* amorphous Si3N4 with 4.3 NH2 and 4.3 NH per nm², band of the bend of NH bonded to two Si (mixed with the antisymmetric Si-N stretch of NH bonded to two Si; the higher in wavenumber of 2 such; one mode per cell) at the reacting site before the step N-H* + Hf(NMe2)4 → N-Hf(NMe2)3* + HNMe2, 1.2 nm² cell: GGA-PBEsol (remark: such values missed their lab check in r2SCAN+rVV10; one small patch, and a learned potential made the glass) harmonic wavenumber 1069 cm-1
* amorphous LaAlO3, reaction La-O + CH3OH → La-OCH3 + H-O of one molecule with one La-O bond, at one 2.37 Å bond picked for a low product, with the attacked La bonded to 6 O, and the leaving O to 4 La at angles of 96°, 115° and 138° to the bond: r2SCAN+rVV10 (remark: a learned potential made the glass; other bonds change too; the molecule splits at another bond first; the attacked bond doesn't fully break) zero-point correction to the reaction energy (from the free gas and the empty glass) 0.12 eV
* Ni at the fcc Cu Σ19(331)[1-10] symmetric tilt grain boundary, substituting for Cu 3.3 Å from the boundary plane, one solute atom per 1.11 nm²: r²SCAN (remark: this method missed its lab check) segregation energy from a substitutional site in bulk Cu (negative if bound) 0.03 eV
* interstitial B in amorphous Ni50Zr50, relaxed from the largest voids, mean over sites: r²SCAN (remark: a learned potential made the glass) Bader charge of B (at rest) -1.19 e, Bader volume of B (at rest) 11.9 Å³, magnetic moment of B (at rest) 0 μB, distance from B to its nearest atom (at rest) 2.00 Å
* a-InGaZnO4 (cooling rate 3 K/ps), O atom (bonded to 2 In and 1 Ga; 2.82 Å from the defect) at an O vacancy holding one H (charge -1; as H on metal; the missing O was bonded to 3 Ga; nearest metals Ga at 1.7 Å, Ga at 2.0 Å, Ga at 2.2 Å, Ga at 3.0 Å and Zn at 3.3 Å): HSE06 on r2SCAN geometries (remark: such values missed their lab check; a learned potential made the glass; metals trap two of the electrons, and in HSE06 such forms are almost never as stable as charge +1) quadrupole coupling C_Q of ¹⁷O -4.57 MHz
* non-crystalline In-Ga oxide of metal composition In:Ga = 1:2, Ga atom (bonded to 4 O; 2.09 Å from the defect) at an O vacancy (charge +2; the missing O was bonded to 3 Ga; nearest metals Ga at 2.1 Å, Ga at 2.4 Å, Ga at 2.5 Å, In at 3.2 Å and Ga at 3.3 Å): r²SCAN (remark: such values missed their lab check; a learned potential made the glass) quadrupole coupling C_Q of ⁷¹Ga 33.7 MHz, field-gradient asymmetry η 0.38
* hexagonal La2O3, oxygen-site carbon (C_O), net spin 1 μB at charge +5 and 0 μB at charge +4, in a metastable form at charge +4: HISS (remark: one charge is never the lowest (negative U); an unsure charge correction; such barriers missed their lab check, and real ones can be far lower) classical capture barrier from the configuration-coordinate curves (electron capture at charge +5) 0.49 eV, Marcus capture barrier (electron capture at charge +5) 0.21 eV
* monoclinic ZrO2 (P21/c, #14), niobium-scandium pair (Nb_Zr–Sc_Zr), in its lowest form at each charge: r²SCAN (remark: the supercell may bias an open shell's anisotropy; not checked against measurements) slope of the formation energy with tensile biaxial strain in the (001) plane (charge -1, Fermi level at the valence band top) 28 meV/%, slope of the formation energy with tensile strain under uniaxial stress along [100] (charge -1, Fermi level at the valence band top) -29 meV/%
* DEZ on clean RuO2(110), coverage 0.85 per nm², reacted: split into ZnC2H5 (on O) and C2H5 (on O), 1 Zn-C bond opened: r2SCAN+rVV10 (remark: this method missed its lab check; the slab's magnetism is unchecked; the slab's magnetism is probably much exaggerated; other products may be lower) reactive adsorption energy from the gas (negative if exothermic) -3.45 eV
* H_i point defect near the interface of a-HfO2 on a-Al2O3, 1.1 Å into the amorphous Al2O3 from interface 1, bonded to 1 O at charge +1, bonded to 1 Al + 1 Hf at charge -1: HSE (remark: one site in one model; a metastable level; its depth differs with its charge; this method missed its lab check; includes rebonding) mass-weighted displacement ΔQ between the charge states (+1/0) 5.4 amu^½ Å
* RuTi (Pm-3m), dissolved Ta, rich limits set by the pure elements or spontaneous vacancies, ignoring other compounds: RPBE on r2SCAN geometries (remark: the same calculation in r2SCAN missed its lab check) equilibrium activation energy of diffusion by Ti vacancies, from its most stable site (Ru-rich) 4.93 eV, equilibrium activation energy of diffusion by Ti vacancies, from its most stable site (Ti-rich) 6.59 eV
* AlMe2(OiPr) adsorbed on fluorinated bixbyite Y2O3(111), with 3.1 bridging F per nm², coverage 0.52 per nm², intact: r2SCAN+rVV10 net Bader charge on the adsorbate 0.02 e, vacuum level shift on adsorption 0.08 eV
* AlN(0001)-2x2 (clean, with Al adatoms), neutral Sb atom on N's site, 1.00 nm² cell: HSE06-D3(BJ)//r2SCAN+rVV10 (remark: r2SCAN+rVV10 missed its lab check; includes a rearrangement of the surface) segregation energy from the sixth atomic layer to the second atomic layer (negative if favourable) -7.62 eV, segregation energy from the sixth atomic layer to the fourth atomic layer (negative if favourable) -1.09 eV
* intermediate in the aqueous cleavage of the Ge-O bond of GeH3-OH by acid hydrolysis with H3O⁺, 3 further explicit waters, etchant at 1 mol/L, associative path; at this point: adduct: ωB97M-V/SMD//B3LYP-D4 Ge-O Wiberg bond order (bond to the leaving group) 0.35, intrinsic atomic orbital charge on the central Ge 0.79 e, intrinsic atomic orbital charge on the leaving O -0.70 e
* reaction SiH3* → SiH2* + H* on Ru/Si-terminated CsCl-type RuSi(110) precovered with 14.4 Si per nm², 0.97 nm² cell: r2SCAN+rVV10//rev-vdW-DF2 (remark: not checked against measurements; the surface itself rearranges) reaction energy (each species adsorbed separately) -0.16 eV
* monoclinic HfO2 (P21/c), Lu on Hf's site next to S on O's site, charge 0, spin 1/2, on the O site with 3 Hf at a mean 2.08 Å, about C1 symmetry, nucleus: S with 2 O at 2.35 to 2.57 Å, 3 Hf at 2.44 to 2.76 Å and 1 Lu at 2.89 Å, part of the defect and with the most spin: HSE (remark: this charge is never the stable one) quadrupole coupling eQVzz/h of ³³S -31.6 MHz, field-gradient asymmetry η 0.14, net spin on the atom (in its Voronoi cell) 0.560 electrons, net s spin on the atom (in its PAW sphere) 0.014 electrons, net p spin on the atom (in its PAW sphere) 0.369 electrons, net d spin on the atom (in its PAW sphere) 0.004 electrons